DFT results

bare W(110), C atom (in C4H10Ga; bonded to 3 H and C; C-C 1.53 Å) of reacted GaEt3 (split into C4H10Ga (on W) and C2H5 (on W)), coverage 0.88 per nm² | RPBE ΔSCF on r2SCAN+rVV10 geometries (remark: its lab check passed, but had no case like this; other products may be lower; a charge-transfer final state, so the main line may lie higher) | core-level C 1s binding energy (from the Fermi level, calibrated to one measured line): 284.71 eV
dried non-crystalline SiO₂ with strained, surface-exposed Si and free OH at an areal density of 1.4 nm⁻², C atom (in C4H10O3P; bonded to 2 H and 2 C; C-C 1.52 to 1.53 Å) of reacted BuPO3H2 (split into C4H10O3P (on Si) and H (on O)), coverage = 0.69/nm2 | r2SCAN ΔSCF on r2SCAN+rVV10 geometries (remark: its lab check passed, but had no case like this; one small patch, and a learned potential made the glass; the surface is metastable, as it has a lower form; other products may be lower) | core-level C 1s binding energy (from the vacuum level of the adsorbate-free surface, calibrated to one measured line): 290.88 eV
1 ML H(fcc)/Ru(0001), C atom (in C6H12; bonded to 3 H and C; one of 2 alike) of reacted 3-hexyne (turned into C6H11 (with H from the slab, on H and Ru)), coverage = 0.99/nm2 | PBEsol ΔSCF on r2SCAN+rVV10 geometries (remark: its lab check passed, but had no case like this; other products may be lower) | core-level C 1s binding energy (from the Fermi level, calibrated to one measured line): 284.28 eV
(110) surface of molybdenum with a 2×1 superstructure of oxygen in threefold hollows at half-monolayer coverage, C atom (in C2H5O; bonded to 2 H, O and C) of reacted SiMe3(OEt) (split into C3H9Si (on O) and C2H5O (on Mo)), coverage = 0.89/nm2 | r2SCAN ΔSCF on r2SCAN+rVV10 geometries (remark: its lab check passed, but had no case like this; other products may be lower) | core-level C 1s binding energy (from the Fermi level, calibrated to one measured line): 286.22 eV
β-Si₃N₄(0001) (6.0 OH/nm², 6.0 NH/nm²), C atom (in C8H25HfN4; bonded to 3 H and N; C-N 1.48 Å; one of 2 alike) of reacted Hf(NMe2)4 (turned into C8H25HfN4 (with H from the slab, on O)), coverage = 0.67/nm2 | PBEsol ΔSCF on r2SCAN+rVV10 geometries (remark: its lab check passed, but had no case like this; the surface is metastable, as it has a lower form; other products may be lower) | core-level C 1s binding energy (from the vacuum level of the adsorbate-free surface, calibrated to one measured line): 291.34 eV
monoclinic HfO₂(-111) hydroxylated to 2.3 bridged and 2.3 terminal OH groups/nm², C atom (bonded to 3 H and Al) of intact adsorbed AlMe2(OiPr), coverage = 0.76/nm2 | r2SCAN ΔSCF on r2SCAN+rVV10 geometries (remark: its lab check passed, but had no case like this) | core-level C 1s binding energy (from the vacuum level of the adsorbate-free surface, calibrated to one measured line): 287.83 eV
AlN(10-10) with one NH₂ adsorbed at each top-layer Al site and one H at each top-layer N site, C atom (in C4H10AlO; bonded to H, O and 2 C) of the adsorbed product of the step N-H* + AlMe2(OiPr) → N-AlMe(OiPr)* + CH4, coverage = 1.08/nm2 | HSE06 ΔSCF on r2SCAN+rVV10 geometries (remark: its lab check passed, but had no case like this; the product may have lower forms) | core-level C 1s binding energy (from the vacuum level of the adsorbate-free surface, calibrated to one measured line): 290.92 eV
bare, unpassivated amorphous InGaZnO₄, C atom (in C2H5; bonded to 2 H and C, and to Ga of the surface) of reacted GaEt3 (split into C4H10Ga (on O) and C2H5 (on Ga)), coverage = 0.86/nm2 | r2SCAN ΔSCF on r2SCAN+rVV10 geometries (remark: its lab check passed, but had no case like this; one small patch, and a learned potential made the glass; other products may be lower) | core-level C 1s binding energy (from the vacuum level of the adsorbate-free surface, calibrated to one measured line): 289.42 eV
clean Ir(111) surface, C atom (bonded to H, C and N, and to Ir of the surface; one of 2 alike) of intact adsorbed pyrrole, coverage = 0.98/nm2 | RPBE ΔSCF on r2SCAN+rVV10 geometries (remark: its lab check passed, but had no case like this) | core-level C 1s binding energy (from the Fermi level, calibrated to one measured line): 285.42 eV
gaseous formaldehyde (HCHO), C atom (bonded to 2 H and O), free molecule | RPBE ΔSCF on r2SCAN+rVV10 geometries | core-level C 1s binding energy (from the vacuum level, calibrated to one measured line): 294.47 eV | core-level C 1s binding-energy shift (relative to C bonded to 4 H in gaseous CH4): 3.63 eV
clean (100)-oriented TiN surface, C atom (bonded to 2 H, N and C; one of 2 alike) of intact adsorbed trimethyl(pyrrolidino)silane, coverage = 0.86/nm2 | PBEsol ΔSCF on r2SCAN+rVV10 geometries (remark: its lab check passed, but had no case like this; the hole is probably overscreened in this small cell) | core-level C 1s binding energy (from the Fermi level, calibrated to one measured line): 286.96 eV
clean (110)-oriented RuAl surface, C atom (bonded to 2 H and C, and to Ru of the surface) of intact adsorbed C2H4, coverage = 1.00/nm2 | PBEsol ΔSCF on r2SCAN+rVV10 geometries (remark: its lab check passed, but had no case like this) | core-level C 1s binding energy (from the Fermi level, calibrated to one measured line): 283.66 eV